CuPdPtSn (I4̄m2) was studied in DFT (PBEsol), where its resistivity at 300 K equals 7.5 μΩ cm.

Within DFT (r2SCAN), MoRh (Cmmm) is found to have a resistivity at 300 K of 6.7 μΩ cm.

Al₅CuHf (P4/mmm) was studied in DFT (r2SCAN), where its resistivity at 300 K equals 22.5 μΩ cm.

Within DFT (r2SCAN), RuTiV₂ (F4̄3m) is found to have a resistivity at 300 K of 15.2 μΩ cm.

Sb₃Sc₄Se (Pm3̄m) (on the lattice of Sc4As3Se) was studied in DFT (PBEsol), where its resistivity at 300 K equals 16.7 μΩ cm.

IrRhSiZn (F4̄3m) was studied in DFT (PBEsol), where its resistivity at 300 K equals 14.4 μΩ cm.

MgRh₅ (P6̄2m) was studied in DFT (r2SCAN), where its resistivity at 300 K equals 30.6 μΩ cm.

Al₃Ni₂Ti (P4/mmm) was studied in DFT (PBEsol), where its resistivity at 300 K equals 15.1 μΩ cm.